First-principles data

[r2SCAN ΔSCF on r2SCAN+rVV10 geometries] clean (0001) surface of β-Si3N4, Si atom (bonded to 4 C) of intact adsorbed SiMe4, coverage 0.67 per nm² (remark: its lab check passed, but had no case like this; the surface is metastable, as it has a lower form; at best metastable, as a reacted form is lower): core-level Si 2p3/2 binding energy (from the vacuum level of the adsorbate-free surface, calibrated to one measured line) = 106.66 eV, core-level Si 2p3/2 binding-energy shift (relative to the substrate's own line) = -0.15 eV, initial-state part of the Si 2p3/2 shift (relative to the substrate's own line) = -0.37 eV, final-state (screening) part of the Si 2p3/2 shift (relative to the substrate's own line) = 0.22 eV
[PBEsol ΔSCF on r2SCAN+rVV10 geometries] bare W(110), C atom (in C8H24N4Ta; bonded to 3 H and N; one of 8 alike) of the adsorbed product of the step Ta(NMe2)5 → Ta(NMe2)4* + NMe2*, coverage 0.88 per nm² (remark: its lab check passed, but had no case like this; the product may have lower forms): core-level C 1s binding energy (from the Fermi level, calibrated to one measured line) = 285.66 eV
[RPBE//r2SCAN+rVV10] ZnF2(101) slab, reaction Zn* + 2 F* + SiCl4(g) → Zn vacancy + ZnFCl(g) + SiFCl3(g) at a top Zn atom (originally bonded to 5 F), 1.32 nm² cell (remark: r2SCAN+rVV10 missed its lab check on which materials etch): overall reaction energy per atom removed = 0.97 eV
[CCSD(T)//ωB97X-D3(BJ)] gas-phase dissociation MoCl4(OMe) → MoCl3(OMe) + Cl (remark: not checked against measurements; some of this molecule's thresholds have a large triples correction): bond dissociation energy at 0 K = 2.40 eV
[binary-encounter-Bethe (BEB) theory on G0W0 levels//ωB97X-D3(BJ)] gaseous RhCl4, name: rhodium tetrachloride (remark: not checked against measurements): electron-impact ionization rate coefficient (Maxwellian electrons, kT = 2 eV) = 3.6e-16 m³/s, electron-impact ionization rate coefficient (Maxwellian electrons, kT = 3 eV) = 3.4e-15 m³/s, electron-impact ionization rate coefficient (Maxwellian electrons, kT = 5 eV) = 2.4e-14 m³/s, electron-impact ionization rate coefficient (Maxwellian electrons, kT = 10 eV) = 1.3e-13 m³/s
[HSE06] interstitial H near the interface of Hf0.5Zr0.5O2/SiO2 on Si(001), 2.3 Å into the amorphous Hf0.5Zr0.5O2 from interface 2, the first interface of SiO2 with Hf0.5Zr0.5O2, bonded to 1 O at charge +1, bonded to 2 Hf at charge -1, Fermi level at the VBM of Si, against H2 molecules (remark: one site in one model; includes a wider rearrangement of the stack; not converged with the cell's size; not checked against measurements): formation energy (charge +1) = -1.15 eV
[HSE06] magnesium oxide [Fm-3m], substitutional vanadium impurity at the Mg site, in its lowest form at each charge (remark: not checked against measurements): transition level above valence band (+1/0) = 3.72 eV, pressure coefficient of the transition level's height above the valence band (+1/0) = 9 meV/GPa, pressure coefficient of the transition level's depth below the conduction band (+1/0) = 55 meV/GPa
[harmonic transition-state theory on rev-vdW-DF2] reaction Co(tmeda)Cl2* → CoCl2* + tmeda* on Co/Si-terminated CoSi2(110), tmeda: tetramethylethylenediamine (remark: this method missed its lab check on barriers; the path may rise further; only an estimate, as no saddle converged): log10 of the forward rate constant in s⁻¹ (200 °C) = 6.3, log10 of the forward rate constant in s⁻¹ (300 °C) = 7.6, log10 of the forward rate constant in s⁻¹ (400 °C) = 8.5, log10 of the backward rate constant in s⁻¹ (300 °C, per site at unit coverages) = 3.7, log10 of the reaction probability per collision from the gas (300 °C) = 0.0
[DD-r2SCAN] monoclinic gallium(III) oxide, complex of a substitutional Li impurity at the Ga site and a substitutional Sn impurity at the Ga site, in its lowest form at each charge (remark: not checked against measurements): relaxation volume (charge 0) = 8.5 Å³
[HSE06] monoclinic HfO2 [P21/c], Nb on Hf's site next to interstitial F, charge +1, spin 1/2, about C1 symmetry, nucleus: O with 1 F at 2.09 Å, 3 Hf at 2.18 to 2.23 Å and 1 O at 2.23 Å, with the most spin: net p spin on the atom (in its PAW sphere) = 0.616 electrons
[HSE06] V_O + Cl near the interface of o-Hf0.5Zr0.5O2(100) on amorphous Al2O3, 0.7 Å into the amorphous Al2O3 from interface 1 (remark: one site in one model; a lower structure may be missing; not checked against measurements): binding energy (positive if bound) relative to a free Cl atom (Fermi level at the VBM of orthorhombic Hf0.5Zr0.5O2) = -1.52 eV, binding energy (positive if bound) relative to a free Cl atom (Fermi level at mid-gap of orthorhombic Hf0.5Zr0.5O2) = 1.27 eV
[harmonic transition-state theory on r2SCAN+rVV10//rev-vdW-DF2] the reaction H2* + Br* → HBr* + H* on Mo/Si-terminated tetragonal MoSi2(110) (remark: the same calculation in rev-vdW-DF2 missed its lab check on barriers): log10 of the forward rate constant in s⁻¹ (200 °C, per site at unit coverages) = -2.6, log10 of the forward rate constant in s⁻¹ (300 °C, per site at unit coverages) = 0.0, log10 of the forward rate constant in s⁻¹ (400 °C, per site at unit coverages) = 1.8, log10 of the backward rate constant in s⁻¹ (300 °C, per site at unit coverages) = 12.1
[r2SCAN] IrAl (CsCl prototype), Σ3 (112)[1-10] symmetric tilt grain boundary, Ta on Al site, one solute atom per 0.88 nm² (remark: not checked against measurements): Rice-Wang change in the work of separation per solute atom (negative if embrittling) (solute at its most stable site on either fracture surface) = -0.83 eV, change in the work of separation per area (solute at its most stable site on either fracture surface) = -0.15 J/m², free-surface segregation energy from a substitutional site in bulk IrAl (negative if bound) (solute at its most stable site on either fracture surface) = -1.77 eV
[PBEsol on HSE06 geometries] wurtzite AlN [P63mc], Ca on Al's site next to Ca on Al's site, charge -1, spin 1/2, about Cs symmetry, nucleus: Al with 4 N at 1.84 to 1.89 Å, 1.84 Å from the atom with the most spin, mean of 2 alike: quadrupole coupling eQVzz/h of ²⁷Al = 3.78 MHz, net spin on the atom (in its Voronoi cell) = 0.000 electrons
[PBEsol] hydroxylated α-Al2O3(0001) (15.3 bridging OH/nm²), band of the O-H stretch of hydrogen-bonded OH bonded to two Al (the lower in wavenumber of 2 such; one mode per cell) at the reacting site after the step O-H* + (O)2MoF4* → (O)3MoF3* + HF (earlier: MoF6 binds at O-H and loses F as HF, then the grafted group loses F as HF to another O-H), 1.4 nm² cell (remark: not checked against measurements; the product may have lower forms): infrared intensity (per cell, field normal to the surface) = 77 km/mol
[rev-vdW-DF2] solid Os(C12H13)(C5Me5) (C12H13 has SMILES CC1(C)C=CC=C2C=CC=C[C-]21), molecular crystal, space group P21/c, 4 formula units per primitive cell, hypothetical packing copied from the Ru analogue (remark: this method missed its lab check on differences between like compounds; this functional's sublimation energies depend on the pseudopotentials): static sublimation energy (no vibrations) = 116.1 kJ/mol, sublimation enthalpy at 298 K (estimated as the static energy minus 2RT) = 111.1 kJ/mol, energy to separate the crystal into unrelaxed molecules = 120.2 kJ/mol, energy change of a free molecule on relaxing from its shape in the crystal = -4.2 kJ/mol